DFT results

Q: What does r2SCAN+rVV10 give for a Ti atom (in Cl3Ti; bonded to 3 Cl, and to 2 O of the surface) of the adsorbed product of the step TiCl4 → TiCl3* + Cl* on 0.5 ML O(3-fold hollow)/Mo(110)-(2×1) (coverage 0.89 per nm²) (remark: the product may have lower forms)?
A: The minimum bond distance r_min(Ti–Cl) is 2.21 angstrom, the Ti-Cl bond length (max) is 2.51 angstrom, the shortest adsorbate–surface Ti–O distance is 1.87 angstrom, the maximum Ti–O bond distance to the substrate is 1.91 angstrom and the vertical offset Δz from the highest non-H atom of the pre-adsorption surface is 1.2 angstrom.